Computed values

ZrRu3B [Pm-3m] | r²SCAN | net magnetic moment μ 0.00 μ_B/atom
CsThTa2N5 [P4/mmm] | r²SCAN | net magnetic moment μ 0.00 μ_B/atom
YFeB4 [Cmmm], no spin | r²SCAN | theoretical density 5.53 g/cm³ | cohesive energy Ec 6.16 eV atom⁻¹ | density of states at the Fermi level 0.218 per eV per atom
Cs2NiCoO4 [C2] | r²SCAN+U | theoretical density 5.18 g/cm³ | E_compound − E_competing phases 97 meV atom⁻¹
Ni3HgPbS2 [R-3m] | r²SCAN | net magnetic moment μ 0.00 μ_B/atom
Th3O4S2 [Pnma] | r²SCAN+rVV10 | theoretical density 9.08 g/cm³ | E_compound − E_competing phases 137 meV atom⁻¹ | cohesive energy Ec 7.62 eV atom⁻¹
FeNi2Pd [I4/mmm] | r²SCAN | ΔEf -0.07 eV atom⁻¹
RbCaU2Se4 [R-3m] | GGA-PBE | largest site-resolved magnetic moment 2.51 μ_B | magnetization 0.32 T | absolute DOS spin polarization at EF 85 % | lowest energy among non-FM spin configurations, referenced to FM 0.0 meV per magnetic atom
Li2FeF4 [C2] | r²SCAN+U (remark: the magnetic order is undecided) | largest site-resolved magnetic moment 3.45 μ_B | magnetization 0.62 T
SrCa2Zn3Pb3 [P3m1] | r²SCAN | theoretical VBM–CBM gap 0.00 eV
rhodium diarsenide [P21/c] | HSE | theoretical VBM–CBM gap 0.73 eV [experimental value: optical gap = 1.15 eV (powder, 298 K, diffuse reflectance)]
TlBaTaSe4 [P21/m] | GGA-PBE | average volume per atom 34.9 Å^3/atom
rock-salt YN [Fm-3m] | r²SCAN | ΔEf -1.96 eV atom⁻¹ [experimental value: formation enthalpy = -71.5 kcal/mol (fcc, 298 K)]
CrIrSbO6 [P-421m] | r²SCAN | net magnetic moment μ 0.00 μ_B/atom
RbKAu2Te2 [Amm2] | r²SCAN+rVV10 | theoretical density 6.03 g/cm³ | E_compound − E_competing phases 39 meV atom⁻¹ | cohesive energy Ec 3.07 eV atom⁻¹
KNbV2O8 [R-3], no spin | r²SCAN | ΔEf -2.63 eV atom⁻¹